First-principles data

crystal; space group; case; experiment; method; remark; formation energy [eV]
beta-InSe; P63/mmc; neutral indium vacancy defect, 32-atom cell, In-rich; -; PBE+D3(BJ); -; 2.43
ordered Ge0.25Si0.75O2; P-4; neutral oxygen vacancy defect (next to 1 Ge and 1 Si), 24-atom cell, from the pure elements; -; PBE; doubtful: it includes the strain energy of another functional's geometry; 3.45
ordered Ge0.5Si2.5N4; I-4; neutral silicon vacancy defect (site 1 of 2), 28-atom cell, from the pure elements; -; PBE; -; 10.12
ZnSiN2; P3m1; neutral Si vacancy, 36-atom cell, from the pure elements; -; PBE; -; 4.55
ordered Ba0.5Sr0.5TiO3; P4mm; neutral hydrogen in an interstitial position, 30-atom cell, from the pure elements; -; PBE; -; 1.16
ordered Sn0.5Ge0.5Te; P4/mmm; neutral germanium vacancy defect, 32-atom cell, from the pure elements; -; PET-OMat-S (machine-learned potential); -; -0.15
RhPtO4; Cmmm; neutral O vacancy (next to 2 Pt and 1 Rh), 24-atom cell, from the pure elements; -; PBEsol; -; 2.65
ordered In0.6Al0.4As; R3m; neutral aluminum vacancy defect (site 2 of 2), 40-atom cell, from the pure elements; -; PBEsol; -; 3.17
NiTi2; Fm-3m; neutral B interstitial, 24-atom cell, Ni-rich; -; PET-OMat-S (machine-learned potential); -; -0.52
NbWS3Te; P3m1; neutral W vacancy, 24-atom cell, from the pure elements; -; PET-OMat-S (machine-learned potential); doubtful: it includes the strain energy of another functional's geometry; 5.73
Sn7Si; P-43m; neutral Sn-on-Si antisite, 32-atom cell, Sn-rich; -; LDA; -; 0.02
ordered ZnTe0.5Se0.25S0.25; P-42m; neutral sulfur antisite on the selenium site, 32-atom cell, from the pure elements; -; revPBE; doubtful: it includes the strain energy of another functional's geometry; -0.21
α-Sb2Te3; -; neutral antimony antisite on the tellurium site (6-fold site), under +2% of biaxial strain in the (0001) plane, 35-atom cell, Te-rich; -; PBE+D3(BJ); -; 1.10
MoSSe; Cm; neutral molybdenum vacancy defect (next to 2 S and 4 Se), 24-atom cell, from the pure elements; -; r²SCAN+D3(BJ); -; 5.58
MgNaBO3; C2/c; neutral sodium vacancy defect, 36-atom cell, from the pure elements; -; SCAN; doubtful: it includes the strain energy of another functional's geometry; 4.02
Ti3CN2; P-3m1; neutral titanium vacancy defect (next to 3 C and 3 N), 24-atom cell, from the pure elements; -; r²SCAN; doubtful: it includes the strain energy of another functional's geometry; 5.34
ordered Mg0.25Cd0.5Zn0.125Hg0.125Te; Imm2; neutral cadmium vacancy defect, 32-atom cell, from the pure elements; -; PET-OMat-S (machine-learned potential); -; 2.34
ordered W0.25Mo0.75Se1.5Te0.5; P3m1; neutral tellurium antisite on the selenium site (site 3 of 6), 36-atom cell, from the pure elements; -; vdW-DF-cx; doubtful: it includes the strain energy of another functional's geometry; 0.73
hexagonal-diamond Ge; -; neutral single vacancy, 36-atom cell, from the pure elements; Ge (Fd-3m): vacancy formation energy 2 eV (quenching); PBE; doubtful: it includes the strain energy of another functional's geometry; 1.61
fcc Cu; -; neutral oxygen in an interstitial position, 27-atom cell, from the pure elements; -; r²SCAN; -; 0.12
zinc blende ZnSe; F-43m; neutral hydrogen in an interstitial position, 32-atom cell, Zn-rich; -; PBE+D3; doubtful: it includes the strain energy of another functional's geometry; 2.34
Al6InP7; Cm; neutral indium antisite on the aluminum site (site 4 of 6), 42-atom cell, from the pure elements; -; LDA; doubtful: it includes the strain energy of another functional's geometry; 0.69
NaBiH6; R-3; neutral Bi-on-Na antisite, under -1.5% of biaxial strain in the (0001) plane, 32-atom cell, from the pure elements; -; revPBE+D3(BJ); doubtful: it relaxed to a cell whose proportions differ from the given one's by over 8%; 1.44
Pt2Sr; Fd-3m; neutral platinum vacancy defect, 24-atom cell, Pt-rich; -; SevenNet-l3i5 (machine-learned potential); -; 1.81